Calculated properties

DFT (PBEsol) predicts that Ti substituting on the Al site at the (211) twin interface in the θ phase CuAl₂ (area per solute atom of 0.74 nm²) (remark: not checked against measurements) has an E_seg at the most stable segregation site, relative to a substitutional site in bulk CuAl₂ (negative if bound) of -0.57 eV.